Formula, Space group, Method, Energy of formation [eV per atom]
ScPd9Zn2, P4/mmm, r²SCAN, -0.50